Simulation summary

1. monoclinic ordered Ca2Pd2Zn0.5Hg0.5 (space group C2/m, no. 12): SOGGA enthalpy of formation -0.61 eV atom⁻¹
2. hexagonal ScGaCu2O4 (space group P-6m2, no. 187), 2/2 SL: GGA-PBEsol enthalpy of formation -1.90 eV atom⁻¹
3. monoclinic YNbS4 (space group C2/c, no. 15): LDA (remark: doubtful: it includes the strain energy of another functional's geometry) enthalpy of formation -1.44 eV atom⁻¹
4. trigonal Sn2TiS3Se3 (space group P3m1, no. 156): LDA (remark: doubtful: it includes the strain energy of another functional's geometry) enthalpy of formation -0.64 eV atom⁻¹
5. trigonal HfPtSe3Te (space group P3m1, no. 156): rVV10 enthalpy of formation -0.78 eV atom⁻¹
6. trigonal Ba3Hf2PbO9 (space group P-3m1, no. 164): r²SCAN enthalpy of formation -3.08 eV atom⁻¹
7. monoclinic Ti8Zn3Pt (space group C2/m, no. 12): SOGGA enthalpy of formation -0.30 eV atom⁻¹
8. monoclinic ordered Ba0.25Sr0.75LiSb (space group C2/m, no. 12): MS-B86bl (remark: doubtful: it includes the strain energy of another functional's geometry) enthalpy of formation -0.96 eV atom⁻¹
9. monoclinic Ag3GaP2O8 (space group C2/m, no. 12): MACE-MPA-0 (machine-learned potential) enthalpy of formation -1.64 eV atom⁻¹
10. TaCo2Cu (space group P4/mmm): LDA enthalpy of formation -0.20 eV atom⁻¹
11. monoclinic ordered Mg0.25Cd0.25Zn0.5Se0.25S0.75 (space group Cm, no. 8): GGA-PBEsol enthalpy of formation -0.88 eV atom⁻¹
12. CdAg5 (space group F-43m): r²SCAN-L enthalpy of formation 0.09 eV atom⁻¹